V4Co5As5 [I-4] was studied in r2SCAN, where its band center of the strongest IR absorption equals 321 cm⁻¹, its intensity of the strongest IR band equals 2945 km/mol, its ΣI_IR equals 11929 km/mol and its highest infrared-active longitudinal optical mode frequency equals 380 cm⁻¹.

tetragonal Zr3Ni4Bi2Sb2 [#121] was studied in r2SCAN, where its band center of the strongest IR absorption equals 236 cm⁻¹, its intensity of the strongest IR band equals 726 km/mol, its ΣI_IR equals 2568 km/mol and its highest infrared-active longitudinal optical mode frequency equals 249 cm⁻¹.

orthorhombic LiO3 [#44] was studied in r²SCAN and HSE06, where its band center of the strongest IR absorption equals 933 cm⁻¹, its intensity of the strongest IR band equals 429 km/mol, its ΣI_IR equals 1218 km/mol and its highest infrared-active longitudinal optical mode frequency equals 1116 cm⁻¹.

Ca2ZrSnO6 [R3] was studied in r2SCAN, where its band center of the strongest IR absorption equals 343 cm⁻¹, its intensity of the strongest IR band equals 3143 km/mol, its ΣI_IR equals 9628 km/mol and its highest infrared-active longitudinal optical mode frequency equals 760 cm⁻¹.

tetragonal Cu4HfS4 [#121] was studied in r2SCAN, where its band center of the strongest IR absorption equals 405 cm⁻¹, its intensity of the strongest IR band equals 472 km/mol, its ΣI_IR equals 945 km/mol and its highest infrared-active longitudinal optical mode frequency equals 418 cm⁻¹.

Within r²SCAN+U and HSE06, triclinic FeVO4·H2O [#2] is found to have a band center of the strongest IR absorption of 661 cm⁻¹, an intensity of the strongest IR band of 1856 km/mol, a ΣI_IR of 10812 km/mol and a highest infrared-active longitudinal optical mode frequency of 3585 cm⁻¹.

Within r2SCAN, orthorhombic Y2ZrO5 [#62] is found to have a band center of the strongest IR absorption of 309 cm⁻¹, an intensity of the strongest IR band of 1668 km/mol, a ΣI_IR of 7787 km/mol and a highest infrared-active longitudinal optical mode frequency of 674 cm⁻¹.

BaCu2(PO4)2 [P-1] was studied in r²SCAN and HSE06, where its band center of the strongest IR absorption equals 1024 cm⁻¹, its intensity of the strongest IR band equals 1161 km/mol, its ΣI_IR equals 7621 km/mol and its highest infrared-active longitudinal optical mode frequency equals 1181 cm⁻¹.

monoclinic Rb2NaMnO4 [#11] was studied in r²SCAN+U and HSE06, where its band center of the strongest IR absorption equals 751 cm⁻¹, its intensity of the strongest IR band equals 802 km/mol, its ΣI_IR equals 3112 km/mol and its highest infrared-active longitudinal optical mode frequency equals 861 cm⁻¹.

Within r2SCAN, orthorhombic In2Ga3P3S3 [#25] is found to have a band center of the strongest IR absorption of 319 cm⁻¹, an intensity of the strongest IR band of 676 km/mol, a ΣI_IR of 3613 km/mol and a highest infrared-active longitudinal optical mode frequency of 395 cm⁻¹.

orthorhombic AlVO4 [#20] was studied in r2SCAN, where its band center of the strongest IR absorption equals 912 cm⁻¹, its intensity of the strongest IR band equals 1891 km/mol, its ΣI_IR equals 6839 km/mol and its highest infrared-active longitudinal optical mode frequency equals 1084 cm⁻¹.

stibnite Sb2S3 [#62] was studied in r²SCAN+rVV10 and r²SCAN, where its band center of the strongest IR absorption equals 111 cm⁻¹, its intensity of the strongest IR band equals 1521 km/mol, its ΣI_IR equals 3950 km/mol and its highest infrared-active longitudinal optical mode frequency equals 345 cm⁻¹.

monoclinic C6H16Cl2N2O3 [#4] was studied in r²SCAN+rVV10 and r²SCAN, where its band center of the strongest IR absorption equals 3022 cm⁻¹, its intensity of the strongest IR band equals 2458 km/mol, its ΣI_IR equals 17052 km/mol and its highest infrared-active longitudinal optical mode frequency equals 3397 cm⁻¹.

orthorhombic Cs3NaPb4 [#63] was studied in r2SCAN, where its band center of the strongest IR absorption equals 186 cm⁻¹, its intensity of the strongest IR band equals 113 km/mol, its ΣI_IR equals 385 km/mol and its highest infrared-active longitudinal optical mode frequency equals 191 cm⁻¹.

orthorhombic Sr2CaP2 [#36] was studied in r²SCAN+rVV10 and r²SCAN, where its band center of the strongest IR absorption equals 153 cm⁻¹, its intensity of the strongest IR band equals 445 km/mol, its ΣI_IR equals 2352 km/mol and its highest infrared-active longitudinal optical mode frequency equals 346 cm⁻¹.

Within r²SCAN+rVV10 and r²SCAN, SrIn2Se4 [Cccm] is found to have a band center of the strongest IR absorption of 165 cm⁻¹, an intensity of the strongest IR band of 295 km/mol, a ΣI_IR of 1324 km/mol and a highest infrared-active longitudinal optical mode frequency of 242 cm⁻¹.

monoclinic K4IrO4 [#12] was studied in r²SCAN and HSE06, where its band center of the strongest IR absorption equals 580 cm⁻¹, its intensity of the strongest IR band equals 1344 km/mol, its ΣI_IR equals 3779 km/mol and its highest infrared-active longitudinal optical mode frequency equals 689 cm⁻¹.

monoclinic YSbO4 [#15] was studied in r2SCAN, where its band center of the strongest IR absorption equals 531 cm⁻¹, its intensity of the strongest IR band equals 763 km/mol, its ΣI_IR equals 4567 km/mol and its highest infrared-active longitudinal optical mode frequency equals 765 cm⁻¹.

Within r2SCAN, monoclinic Ca4DyO(BO3)3 [#8] is found to have a band center of the strongest IR absorption of 1258 cm⁻¹, an intensity of the strongest IR band of 3161 km/mol, a ΣI_IR of 13289 km/mol and a highest infrared-active longitudinal optical mode frequency of 1365 cm⁻¹.

orthorhombic CuC2N3 [#63] was studied in r²SCAN+rVV10 and r²SCAN, where its band center of the strongest IR absorption equals 2320 cm⁻¹, its intensity of the strongest IR band equals 3626 km/mol, its ΣI_IR equals 4629 km/mol and its highest infrared-active longitudinal optical mode frequency equals 2394 cm⁻¹.

gadolinium aluminum garnet (Gd3Al5O12) was studied in PBEsol, where its band center of the strongest IR absorption equals 672 cm⁻¹, its intensity of the strongest IR band equals 2765 km/mol, its ΣI_IR equals 15380 km/mol and its highest infrared-active longitudinal optical mode frequency equals 817 cm⁻¹.

monoclinic YCuS2 [#10] was studied in r2SCAN, where its band center of the strongest IR absorption equals 217 cm⁻¹, its intensity of the strongest IR band equals 370 km/mol, its ΣI_IR equals 1485 km/mol and its highest infrared-active longitudinal optical mode frequency equals 333 cm⁻¹.

rhombohedral CaC2O2N2 [#161] was studied in r2SCAN, where its band center of the strongest IR absorption equals 1512 cm⁻¹, its intensity of the strongest IR band equals 1318 km/mol, its ΣI_IR equals 5285 km/mol and its highest infrared-active longitudinal optical mode frequency equals 1613 cm⁻¹.

Within r2SCAN, orthorhombic Na3AgO2 [#72] is found to have a band center of the strongest IR absorption of 296 cm⁻¹, an intensity of the strongest IR band of 450 km/mol, a ΣI_IR of 1704 km/mol and a highest infrared-active longitudinal optical mode frequency of 548 cm⁻¹.